Computed values

## N_O near the a-Al₂O₃/a-InGaZn₄O₇ interface, d = 0.0 Å from interface 1 into a-Al₂O₃, first shell 2 Al / 2 Zn
HSE06 hybrid DFT results
remark: one site in one model; the glass itself may hold the carrier; a lower electronic state wasn't relaxed; includes a wider rearrangement of the stack; this method missed its lab check
ε(+3/+2) − E_VBM, a-InGaZn₄O₇: 0.66 eV
Ec − E(+3/+2), amorphous InGaZn₄O₇: 1.82 eV
ε(+3/+2) − E_VBM, a-Al₂O₃: 0.51 eV
Ec − E(+3/+2), amorphous Al₂O₃: 4.93 eV